Crystal  System  Theory  Remark  Transition level above valence band of amorphous In2O3 (+2/+1) [eV]
oxygen-vacancy–hydrogen complex near the interface of an amorphous HfO2 film on amorphous In2O3  d_int = 0.6 Å (in a-In2O3, from interface #1)  HSE06  one site in one model; a metastable level; the glass itself may hold the carrier; the passivant doesn't stay bonded at the defect; this method missed its lab check  1.55